Computed values

Within PBEsol ΔSCF on r²SCAN geometries, a W atom (bonded to 1 H at 1.86 Å and 10 W at 2.66 to 3.23 Å; bonded to the added H; 2.1 Å into the electrode from the electrode's outer plane) at interstitial H (3.3 Å into the electrode from the electrode's outer plane) in a stack of monoclinic HfO2(010) between W(110) electrodes with 5.6 more O per nm² (remark: atoms' shifts narrowly missed their lab check; one small model of the interface) is found to have an E_B(W 4f, with defect) − E_B(W 4f, same atom without defect) of 0.09 eV, a W 4f ΔBE, initial-state part (with defect minus without, same atom) of 0.11 eV and a core-hole screening contribution to the W 4f shift with respect to the same atom in the absence of the defect of -0.02 eV.
A W atom (bonded to 5 Se at 2.47 to 2.52 Å; 2.9 Å from the defect's centre; 3.0 Å into the monolayer WSe2 from the other interface) at a Se vacancy with added 2 F (charge -1; spin moment 1 μB; 1.3 Å into the monolayer WSe2 from the interface) in a stack of monolayer WSe2 capped with amorphous HfO2 was studied in HSE06 ΔSCF on HSE06+D3(BJ) geometries (remark: atoms' shifts narrowly missed their lab check; one small model of the interface; the mean of any spin-split line), where its E_B(W 4f, with defect) − E_B(W 4f, same atom without defect) equals -0.51 eV.